Calculated properties

CHgP2 (space group #14) by r2SCAN+rVV10 -> mean shortest distance from P to any other atom 1.644 Å
As7Ca5P (space group #8) by r2SCAN -> mean shortest distance from P to any other atom 2.272 Å, mean shortest distance from As to any other atom 2.342 Å
In2GaBSb2P2 (space group Pmm2) by r2SCAN -> mean shortest distance from P to any other atom 2.313 Å
AgBC4N2P2 (space group #35) by r2SCAN -> mean shortest distance from P to any other atom 1.542 Å